{"formula": "monoclinic HfO2", "case": "N_O–Ca_Hf center, charge +2, spin 1/2, on the O site with 3 Hf at a mean 2.08 Å, about C1 symmetry, nucleus: Ca with 6 O at 2.11 to 2.32 Å and 1 N at 2.49 Å, part of the defect, 2.49 Å from the atom with the most spin", "xc": "DD-PBE0 on HSE06 geometries", "calcium-43 NQCC [MHz]": -6.49, "net spin within the atom's Voronoi cell [electrons]": 0.001}
{"formula": "amorphous In-Ga-Zn oxide (In:Ga:Zn = 2:1:1)", "case": "In atom (bonded to 6 O; 3.81 Å from the defect) at an O vacancy holding two H (charge 0; as two H on metals; the missing O was bonded to 1 In, 2 Ga and 1 Zn; nearest metals Ga at 1.7 Å, Zn at 1.8 Å, In at 2.2 Å, Ga at 3.1 Å and In at 3.7 Å)", "xc": "LAK on r2SCAN geometries", "remark": "such values missed their lab check, which had only other elements; a learned potential made the glass", "¹¹⁵In nuclear quadrupole coupling constant (C_Q) [MHz]": -150}
{"formula": "amorphous InGaO_x (In/Ga = 2/1)", "case": "O atom (bonded to 2 In and 1 Ga at 1.84 to 2.10 Å), defect-free, melt-quenched sample 7", "xc": "LAK on r2SCAN geometries", "remark": "such values missed their lab check; a learned potential made the glass", "¹⁷O quadrupole coupling C_Q (eQV_zz/h) [MHz]": 5.00}
{"formula": "the gas-phase ion-pair formation e⁻ + SbCl3(py) → SbCl2(py)⁺ + Cl⁻ + e⁻", "case": "py: pyridine", "xc": "B2GP-PLYP-D3(BJ)//ωB97X-D3(BJ)", "remark": "not checked against measurements", "0 K thermochemical limit for the reaction [eV]": 5.81}
{"formula": "WSe2", "case": "recoiling Se atom, 2H polytype, bonded to 3 W, 150-atom cell at 0 K, at r2SCAN+rVV10's lattice, kicked along [-0.18 -0.82 1 0.12], 50° from pointing at a bonded neighbour, on a line that passes 0.8 Å from the W atom 4.1 Å ahead, one trajectory after a recoil of 51.4 eV", "xc": "r2SCAN molecular dynamics", "potential energy relative to the perfect crystal at 695.27 fs [eV]": 27.58, "potential energy relative to the perfect crystal at 1040.04 fs [eV]": 21.53, "potential energy relative to the perfect crystal at 1558.69 fs [eV]": 16.72}
{"formula": "pristine Rh(111)", "case": "band of the antisymmetric Rh-Si stretch of SiH bonded to Cl and two Rh (one mode per cell) at the reacting site before the step SiH2Cl* → SiH2* + Cl* (earlier: SiH2Cl2 dissociates at its bond to Cl), 1.0 nm² per periodic cell", "xc": "r2SCAN+rVV10", "remark": "such values missed their lab check in r2SCAN+rVV10", "wave number (harmonic) [cm⁻¹]": 330, "ω_harm (D in place of H) [cm⁻¹]": 316}
{"formula": "amorphous InZnO_x (In/Zn = 2/1)", "case": "O atom (neighbours Zn at 1.99 Å (which has 4 O), In at 2.10 Å (5 O), In at 2.15 Å (5 O)), no defects, quench #1, broadening = 1 eV, energy calibrated to expt. ZnO peak", "xc": "r2SCAN with a full core hole", "remark": "not checked against measurements; a learned potential made the glass", "O K-edge absorption cross section at the 1st of 4 peaks [Mb]": 0.87, "O K-edge XAS intensity at the top of peak 2 of 4 (as a cross section) [Mb]": 0.76, "peak absorption cross section σ_peak at the oxygen K edge (3rd peak out of 4) [Mb]": 0.58, "σ_peak (O K-edge, peak 4 of 4) [Mb]": 0.40}
{"formula": "Si(100)-(2×1) with coadsorbed NH2 and H (one pair per dimer, all NH2 along one edge of the dimer row)", "case": "band of the twist of NH2 bonded to Hf and Si (one mode per cell) at the reacting site after the step N-H* + Hf(NEtMe)4 → N-Hf(NEtMe)3* + HNEtMe, 1.2 nm² per periodic cell", "xc": "rev-vdW-DF2", "remark": "the product may have lower forms", "wave number (harmonic) [cm⁻¹]": 921}
{"formula": "added La atom in a-Ta36Si14N50", "case": "atom relaxed after insertion at the largest voids, unweighted mean over sites", "xc": "PBEsol on r2SCAN geometries", "remark": "the same calculation in r2SCAN missed its lab check; a learned potential made the glass; other atoms move most in some hops; the glass settled further at some sites; an estimate, as the glass settled further at some sites; single hops understate the barrier to diffusion", "E_sol at the TS of the minimum-barrier hop (vs. bulk La) [eV]": 1.22}
{"formula": "amorphous In-Ga oxide (In:Ga = 3:1)", "case": "O atom (neighbours In at 2.12 Å (which has 5 O), In at 2.15 Å (5 O), In at 2.21 Å (5 O), In at 2.58 Å (7 O)), defect-free, quenched sample 5, 1 eV broadening, energy scale calibrated to ZnO's measured peak", "xc": "r2SCAN with a full core hole", "remark": "such values missed their lab check; a learned potential made the glass", "oxygen K-edge photoabsorption onset (defined by σ reaching 0.25 Mb) [eV]": 530.90, "intensity-weighted mean energy of the O K-edge absorption (528–548 eV) [eV]": 538.08, "O K-edge NEXAFS peak position (1st of 4) [eV]": 532.3, "O K-edge absorption peak energy (2nd of 4 peaks) [eV]": 536.8, "position of the 3rd of 4 oxygen K-edge X-ray absorption peaks [eV]": 540.5, "X-ray absorption peak energy E_p (O K edge, 4th of 4 peaks) [eV]": 544.0}
{"formula": "elementary step AlHF* + * → AlF* + H* on Pt(111)", "xc": "non-spin-polarized r2SCAN+rVV10//rev-vdW-DF2 in VASP", "remark": "the same calculation in rev-vdW-DF2 missed its lab check; these minima needn't be the lowest", "forward barrier height from the neighboring reactant-side minimum to the saddle point [eV]": 0.076, "barrier of the reverse reaction from the nearest minimum on the product side of the transition state [eV]": 1.586}
{"formula": "amorphous mixed oxide of indium, gallium and zinc in the atomic proportions 2:1:2", "case": "O atom (bonded to 2 In, 1 Ga and 1 Zn; 3.53 Å from the defect) at interstitial H (charge -1; as a hydroxyl; nearest metals Zn at 2.6 Å, Zn at 2.7 Å, In at 2.7 Å, Ga at 3.0 Å and Zn at 3.2 Å)", "xc": "LAK on r2SCAN geometries", "remark": "such values missed their lab check; a learned potential made the glass; it may ionize in a larger cell; metals trap two of the electrons, and in HSE06 such forms are almost never as stable as charge +1; includes a lasting rearrangement of the glass", "¹⁷O quadrupole coupling C_Q (eQV_zz/h) [MHz]": -2.75}
{"formula": "gaseous Sn(hmds)(OH)", "case": "name: (bis(trimethylsilyl)amido)(hydroxo)tin", "xc": "binary-encounter-Bethe (BEB) theory on Hartree-Fock orbitals with an ωB97M-V threshold", "remark": "not checked against measurements", "total ionization cross section at an incident electron energy of 70 eV [Å²]": 31.0, "total ionization cross section at an incident electron energy of 100 eV [Å²]": 29.9, "total ionization cross section at an incident electron energy of 200 eV [Å²]": 23.4, "total ionization cross section at an incident electron energy of 500 eV [Å²]": 13.5, "total ionization cross section at an incident electron energy of 1000 eV [Å²]": 8.16}
{"formula": "clean β-Ga2O3(010) slab", "case": "O atom (bonded to H and C, and to Ga of the surface; donating an H bond to O) of intact adsorbed EtOH, 0.73 nm⁻² coverage", "xc": "PBEsol ΔSCF on r2SCAN+rVV10 geometries", "remark": "not checked against measurements; the surface is metastable, as it has a lower form", "core-level O 1s binding-energy shift relative to O bonded to H and C in gaseous EtOH [eV]": -0.05}
{"formula": "wurtzite GaN", "sg": "P6_3mc", "case": "Mn_Ga–Al_Ga center, charge +1, spin 3/2, about C1 symmetry, nucleus: Ga with 4 N at 1.93 to 1.95 Å, 3.24 Å from the atom with the most spin", "xc": "DFT-HSE06", "remark": "the isotropic part lacks core polarization", "⁶⁹Ga A-tensor eigenvalue of least magnitude [MHz]": 19.9, "middle principal value of A(⁶⁹Ga) by magnitude [MHz]": 20.8, "⁶⁹Ga principal hyperfine coupling constant (largest in magnitude) [MHz]": 25.8}
{"formula": "amorphous mixed oxide of indium, gallium and zinc in the atomic proportions 3:1:1", "case": "In atom (bonded to 5 O and 1 H; to 5 O without the defect; 1.93 Å from the defect) at interstitial H (charge -1; as H on metal; nearest metals In at 1.9 Å, In at 1.9 Å, Ga at 3.2 Å, Ga at 3.3 Å and Ga at 3.3 Å)", "xc": "DFT-r2SCAN", "remark": "such values missed their lab check, which had only other elements; a learned potential made the glass; usually not the lowest form at this charge", "¹¹⁵In nuclear quadrupole coupling constant (C_Q) [MHz]": -158, "EFG asymmetry parameter η": 0.63}
{"formula": "reaction Ni(EtCp)2(g) + 1/2 [Al(N(CH3)2)3]2(g) → NiAl(s) + 2 cyclo[C(CHCH3)CHCHCHCH](g) + 3/2 HN(CH3)2(g) + 3/2 CH3NCH2(g) + H2(g)", "xc": "ωB97M-V with measured sublimation enthalpies and rev-vdW-DF2's formation energy of the solid", "remark": "this method missed its lab check", "ΔH_298K for the reaction [eV]": 3.95}
{"formula": "amorphous Ga-Zn oxide (Ga:Zn = 1:1)", "case": "O atom (bonded to 2 Ga and 1 Zn; 3.28 Å from the defect) at an O vacancy (charge +2; the missing O was bonded to 2 Ga and 1 Zn; nearest metals Zn at 2.5 Å, Ga at 2.9 Å, Ga at 2.9 Å, Zn at 2.9 Å and Ga at 3.1 Å)", "xc": "DFT-r2SCAN", "remark": "such values missed their lab check; a learned potential made the glass; includes a lasting rearrangement of the glass; the sign means little, as η is near 1", "¹⁷O quadrupole coupling C_Q (eQV_zz/h) [MHz]": -5.24, "EFG asymmetry parameter η": 0.92}
{"formula": "bixbyite Y2O3", "case": "O_i–Zr_Y center, charge -1, on the Y site with 6 O at 2.25 to 2.33 Å, atom: O with 1 Zr at 2.06 Å, 3 Y at 2.26 to 2.29 Å and 4 O at 2.51 to 2.65 Å, part of the defect", "xc": "HSE06 ΔSCF on r2SCAN geometries", "remark": "such values missed their lab check", "O 1s core-level binding energy shift from the defect-free crystal [eV]": -0.74}
{"formula": "cubic ordered ZnSe0.25S0.75", "sg": "P-43m", "case": "point defect Si_i, ordered alloy", "xc": "DFT-r2SCAN", "remark": "the spin is unsure; a lower state may be missing; the guest may have taken a host atom's site", "number of singly occupied orbitals in the +4 charge state": 0.0}
{"formula": "monoclinic (P21/c) ZrO2 with N on 1.56% of the anion sites and H on 1.56% of the anion sites", "case": "stress-free, Zr32O62NH cell", "xc": "DFT (LDA)", "remark": "not checked against measurements", "calculated VBM–CBM gap (counting any defect levels) [eV]": 3.41}
{"formula": "wurtzite ZnO", "case": "V_Zn–Li_Zn center, charge -1, spin 1, about C1 symmetry, nucleus: Zn with 4 O at 1.94 to 2.00 Å, 5.33 Å from the atom with the most spin", "xc": "PBEsol on HSE06 geometries", "remark": "the isotropic part lacks core polarization", "isotropic part of the zinc-67 hyperfine coupling [MHz]": -6.94, "⁶⁷Zn anisotropic hyperfine constant b (A∥ = a + 2b) [MHz]": -0.84}
{"formula": "AlH(CH3)* → Al(CH3)* + H* on Al/Cu-terminated η2-CuAl(001) (axes b < c < a)", "xc": "harmonic transition-state theory on RPBE//rev-vdW-DF2", "log10 of the rate constant of the forward reaction in s⁻¹ at 200 °C": 5.3, "log10 of the rate constant of the forward reaction in s⁻¹ at 300 °C": 6.7, "log10 of the rate constant of the forward reaction in s⁻¹ at 400 °C": 7.8, "log10 of the reverse rate constant in s⁻¹ at 300 °C, per site at unit coverages": 8.7}
{"formula": "the aqueous cleavage of the In-Sb bond of In(OH)2(H2O)-SbH2 (a cluster model of InSb) by HBr", "case": "3 further explicit waters, etchant at 1 mol/L, its parts already together, an alternative to the lowest path found, a path on which the metal first binds the new group", "xc": "ωB97M-V/C-PCM//B3LYP-D4", "remark": "this method missed its lab check; the metal has fewer neighbors than in many solids, so may react far more easily than its film; the metal may hold too few waters; ωB97M-V's barriers on metals are below measured ones", "Gibbs free energy barrier at 25 °C (largest rise from the reactants or any preceding minimum) [kJ/mol]": 171.1}